Computed values

Crystal & Case & Functional & Remark & Vertical photoluminescence energy for hole capture at charge -1 [eV] \\
\hline
monoclinic HfO$_2$ & Ru in an interstitial position, net spin 0 μB at charge 0 and 1 μB at charge -1, in a metastable form at charge 0 & DFT-r2SCAN & a lower electronic state was found; one charge is never the lowest (negative U); the host also self-traps holes; such energies were too low in their lab check & 2.05 \\